Simulation summary

crystal, space group, functional, remark, result
TaNi₂P₂, No. 164, r2SCAN+rVV10, -, V/N 13.3 Å3/atom
VRuNi₂, No. 123, HISS, -, compression modulus 278 GPa
La₂Y₂PSbBi₂, No. 10, PET-OMAD-S (machine-learned potential), -, V/N 30.4 Å3/atom
HfZrSn₂Se₄Te₄, No. 12, optPBE-vdW, doubtful: it includes the strain energy of another functional's geometry, HfSnSe₂Te₂–ZrSnSe₂Te₂ mixing energy (P3̄m1 endmembers as reference) 0.219 meV/atom